{"compound": "Sc2MoO6", "space_group": "P42/mnm", "system": "temperature: 300, carriers: electrons, doping: 19", "method": "r2SCAN", "thermoelectric power factor (PF) anisotropy ratio, best/worst axis, with electron doping optimised for the best axis (AMSET, T = 300 K)": 1.9, "ZT at optimal n-type doping (T = 300 K, assumed κ_L)": 0.40, "electron deformation potential [eV]": 1.1, "ε_∞ (AMSET input)": 5.7, "static dielectric constant used in AMSET": 52.1}
{"compound": "Cu2Mg28InAlO32", "space_group": "Cmmm", "system": "temperature: 300, carriers: electrons, doping: 19", "method": "r2SCAN", "thermoelectric power factor (PF) anisotropy ratio, best/worst axis, with electron doping optimised for the best axis (AMSET, T = 300 K)": 1.1, "ZT at optimal n-type doping (T = 300 K, assumed κ_L)": 0.11, "electron deformation potential [eV]": 6.8, "ε_∞ (AMSET input)": 3.3, "static dielectric constant used in AMSET": 11.6}
{"compound": "ZrS2", "space_group": "P-3m1, No. 164", "system": "temperature: 300, carriers: electrons, doping: 19", "method": "r2SCAN", "thermoelectric power factor (PF) anisotropy ratio, best/worst axis, with electron doping optimised for the best axis (AMSET, T = 300 K)": 5.2, "ZT at optimal n-type doping (T = 300 K, assumed κ_L)": 0.54, "electron deformation potential [eV]": 3.5, "ε_∞ (AMSET input)": 8.1}
{"compound": "CuPt-ordered AlGaAs2", "system": "temperature: 300, carriers: electrons, doping: 19", "method": "r2SCAN", "thermoelectric power factor (PF) anisotropy ratio, best/worst axis, with electron doping optimised for the best axis (AMSET, T = 300 K)": 1.9, "ZT at optimal n-type doping (T = 300 K, assumed κ_L)": 0.26, "electron deformation potential [eV]": 6.1, "ε_∞ (AMSET input)": 9.8, "static dielectric constant used in AMSET": 11.8}
{"compound": "HfBa4O6", "space_group": "R-3c, No. 167", "system": "temperature: 300, carriers: electrons, doping: 19", "method": "r2SCAN", "thermoelectric power factor (PF) anisotropy ratio, best/worst axis, with electron doping optimised for the best axis (AMSET, T = 300 K)": 1.1, "ZT at optimal n-type doping (T = 300 K, assumed κ_L)": 0.21, "electron deformation potential [eV]": 0.4, "ε_∞ (AMSET input)": 4.0, "static dielectric constant used in AMSET": 24.7, "effective phonon energy for polar optical scattering [meV]": 51}
{"compound": "zinc-blende MgSe", "system": "temperature: 300, carriers: electrons, doping: 19", "method": "r2SCAN", "thermoelectric power factor (PF) anisotropy ratio, best/worst axis, with electron doping optimised for the best axis (AMSET, T = 300 K)": 1.0, "ZT at optimal n-type doping (T = 300 K, assumed κ_L)": 0.11, "electron deformation potential [eV]": 3.1, "ε_∞ (AMSET input)": 4.2, "static dielectric constant used in AMSET": 6.6, "effective phonon energy for polar optical scattering [meV]": 43}
{"compound": "In3AlO6", "space_group": "R-3", "system": "temperature: 300, carriers: electrons, doping: 19", "method": "r2SCAN", "thermoelectric power factor (PF) anisotropy ratio, best/worst axis, with electron doping optimised for the best axis (AMSET, T = 300 K)": 1.1, "ZT at optimal n-type doping (T = 300 K, assumed κ_L)": 0.11, "electron deformation potential [eV]": 5.9, "ε_∞ (AMSET input)": 4.0, "static dielectric constant used in AMSET": 10.7, "effective phonon energy for polar optical scattering [meV]": 72}
{"compound": "NiAs-type MgTe", "system": "temperature: 300, carriers: electrons, doping: 19", "method": "r2SCAN", "thermoelectric power factor (PF) anisotropy ratio, best/worst axis, with electron doping optimised for the best axis (AMSET, T = 300 K)": 1.4, "ZT at optimal n-type doping (T = 300 K, assumed κ_L)": 0.30, "electron deformation potential [eV]": 1.2, "ε_∞ (AMSET input)": 7.6}